wurtzite-structure AlN with 16.7% of its cation sites occupied by In, (0001) epitaxial film, -3% biaxial strain, alloy modeled by one Al40In8N48 SQS / r2SCAN+rVV10 / average effective coordination number of Al: 4.0 / mean bond length of aluminum atoms: 1.872 angstrom / average effective coordination number of In: 4.0 / mean bond length of indium atoms: 2.087 angstrom / average effective coordination number of N: 3.8 / mean bond length of nitrogen atoms: 1.889 angstrom
wurtzite Al0.75Sc0.25N with La on 16.7% of the cation sites, (0001) film at +1% biaxial strain, one quasi-random Al28Sc12La8N48 cell / r2SCAN+rVV10 / average effective coordination number of Al: 3.9 / mean bond length of aluminum atoms: 1.929 angstrom / average effective coordination number of La: 4.1 / mean bond length of lanthanum atoms: 2.352 angstrom / average effective coordination number of Sc: 4.0 / mean bond length of scandium atoms: 2.114 angstrom
wurtzite-structure AlN with 20.8% of its cation sites occupied by B, 0 GPa, Al38B10N48 quasirandom supercell, single configuration / r2SCAN+rVV10 / average effective coordination number of Al: 4.0 / mean bond length of aluminum atoms: 1.874 angstrom / average effective coordination number of B: 3.9 / mean bond length of boron atoms: 1.642 angstrom / average effective coordination number of N: 3.6 / mean bond length of nitrogen atoms: 1.795 angstrom
rocksalt-structured Al0.67Sc0.33N with substitutional Ti (6.25% of cation sites) and charge-compensating cation vacancies (2.08% of cation sites), 0 GPa, Al28Sc16Ti3N48 quasirandom supercell, single configuration / r2SCAN+rVV10 / average effective coordination number of Al: 5.8 / mean bond length of aluminum atoms: 2.066 angstrom / average effective coordination number of Sc: 5.9 / mean bond length of scandium atoms: 2.166 angstrom / average effective coordination number of Ti: 5.7 / mean bond length of titanium atoms: 2.068 angstrom